Calculated properties

| Compound | Symmetry | System | Functional | Result |
|---|---|---|---|---|
| NiAgCu₆ | No. 10 | external pressure of 7.5 GPa | mBEEF | density of states within about 0.2 eV of the Fermi level 0.338 states/eV per atom |
| Ti₂WSe₆ | No. 12 | - | DFT (LDA) | density of states within about 0.2 eV of the Fermi level 0.599 states/eV per atom |
| AuCuO₂ | No. 166 | in the YCuO₂ lattice | DFT (PBEsol) | density of states within about 0.2 eV of the Fermi level 0.557 states/eV per atom; mean Fermi velocity 2.908 10⁵ m/s; elastic constant C11 23.49 GPa; elastic constant C12 160.0 GPa; elastic constant C13 70.94 GPa; elastic constant C33 184.4 GPa |
| Ti₅Ni₃ | No. 123 | - | DFT (PBEsol) | density of states within about 0.2 eV of the Fermi level 1.097 states/eV per atom |
| V₃B₂ | No. 127 | +1.6% (001) biaxial strain | DFT (r2SCAN) | density of states within about 0.2 eV of the Fermi level 0.383 states/eV per atom; energy relative to the unstrained cell 8.958 meV/atom; mean in-plane stress, positive in tension 8.814 GPa |
| Ta₂MoPt | No. 123 | - | hybrid DFT (HSE06) | density of states within about 0.2 eV of the Fermi level 0.711 states/eV per atom; mean Fermi velocity 4.428 10⁵ m/s |
| BaPtCdGa₂ | No. 119 | uniaxial strain ε = -2.25% along [110] | LDA (VWN) | density of states within about 0.2 eV of the Fermi level 0.652 states/eV per atom |
| MnB₄ | No. 58 | +1% (100) biaxial strain | AM05 | density of states within about 0.2 eV of the Fermi level 0.198 states/eV per atom; spin polarisation near the Fermi level -16.45 %; largest spin moment on one atom 0.545 μB |